DFT-PBEsol predicts that orthorhombic Ba₂CuO₃ [Immm] has an atomic volume of 16.9 Å³ per atom. vdW-DF-cx gives trigonal VAlBi [P3₁12] an atomic volume of 18.6 Å³ per atom. rev-vdW-DF2 predicts that trigonal MgZn₃I₈ [P-3m1] has an atomic volume of 32.5 Å³ per atom. SevenNet-0 (machine-learned potential) predicts that Mg3ZnO4 [R-3m] has an atomic volume of 9.8 Å³ per atom. MACE-MPA-0 (machine-learned potential) predicts that tetragonal RbKCd₂Cl₆ [P4/mmm] has an atomic volume of 29.5 Å³ per atom. DFT-PBEsol predicts that orthorhombic Hf₃Zr₂C₅ [Immm] has an atomic volume of 12.5 Å³ per atom. DFT-r2SCAN predicts that orthorhombic SnSiO₄ [Fmmm] has an atomic volume of 22.8 Å³ per atom. rigid-ion Morse (force field) predicts that orthorhombic SnGeO₄ [Cmmm] has an atomic volume of 10.6 Å³ per atom.